gas-phase dissociation Co(NMe2)⁻ → Co⁻ + NMe2 / ωB97M-V//ωB97X-D3(BJ) (remark: not checked against measurements) / 0 K dissociation energy: 2.33 eV
the gas-phase dissociation FeCp(SiH3)(CO)⁺ (rearranged) → Fe(SiH3)(CO)⁺ + Cp / ωB97M-V//ωB97X-D3(BJ) (remark: not checked against measurements; a ground state's spin is unsure; spin-contaminated) / 0 K dissociation energy: 3.87 eV
the gas-phase dissociation GaMe2(tBu)⁺ → GaMe2 + tBu⁺ / ωB97M-V//ωB97X-D3(BJ) (remark: not checked against measurements) / 0 K dissociation energy: 1.84 eV
reaction CoOI$_{2}$⁺(g, rearranged) → CoI$_{2}$⁺(g) + O(g) / ωB97M-V//ωB97X-D3(BJ) (remark: not checked against measurements; a ground state's spin is unsure) / 0 K dissociation energy: 3.11 eV
the gas-phase dissociation NiCp(allyl)⁺ (rearranged) → Ni(allyl) + Cp⁺ / ωB97M-V//ωB97X-D3(BJ) (remark: not checked against measurements) / 0 K dissociation energy: 5.31 eV
BO$_{2}$⁻(g) → BO⁻(g) + O(g) / ωB97M-V//ωB97X-D3(BJ) (remark: not checked against measurements) / 0 K dissociation energy: 7.37 eV
GaCl$_{2}$(OSiH$_{3}$)⁻(g) → GaCl$_{2}$⁻(g) + SiH$_{3}$O(g) / ωB97M-V//ωB97X-D3(BJ) (remark: not checked against measurements) / 0 K dissociation energy: 3.03 eV
dissociation of gas-phase MoO$_{2}$I⁺ into MoO$_{2}$⁺ and I / ωB97M-V//ωB97X-D3(BJ) (remark: not checked against measurements) / 0 K dissociation energy: 2.57 eV
gas-phase dissociation SiH3(tBu)⁺ → SiH3⁺ + tBu / ωB97M-V//ωB97X-D3(BJ) (remark: not checked against measurements) / 0 K dissociation energy: 2.39 eV
SeCl⁻(g) → Se⁻(g) + Cl(g) / ωB97M-V//ωB97X-D3(BJ) (remark: not checked against measurements) / 0 K dissociation energy: 3.13 eV
gas-phase dissociation IrCp(py)⁻ (rearranged) → IrCp⁻ + pyridine, py: pyridine / ωB97M-V//ωB97X-D3(BJ) (remark: not checked against measurements; the ion is at best metastable; a dipole-bound anion wouldn't show in this basis) / 0 K dissociation energy: 2.37 eV
the gas-phase dissociation MoO2Br⁺ → MoO2 + Br⁺ / ωB97M-V//ωB97X-D3(BJ) (remark: not checked against measurements) / 0 K dissociation energy: 6.22 eV
gas-phase dissociation TaCl2(NMe2)⁻ → TaCl(NMe2)⁻ + Cl / ωB97M-V//ωB97X-D3(BJ) (remark: not checked against measurements; a ground state's spin is unsure) / 0 K dissociation energy: 4.96 eV
gas-phase dissociation Ta(NMe2)2⁺ → Ta(NMe2)⁺ + NMe2 / ωB97M-V//ωB97X-D3(BJ) (remark: not checked against measurements; a ground state's spin is unsure; spin-contaminated) / 0 K dissociation energy: 4.76 eV
the gas-phase dissociation AsH2(NH2)⁺ → AsH(NH2)⁺ + H / ωB97M-V//ωB97X-D3(BJ) (remark: not checked against measurements) / 0 K dissociation energy: 1.56 eV
RuF(CO)$_{3}$⁻(g) → RuF(CO)$_{2}$⁻(g) + CO(g) / ωB97M-V//ωB97X-D3(BJ) (remark: not checked against measurements; unsure, as CCSD(T) disagrees) / 0 K dissociation energy: 1.08 eV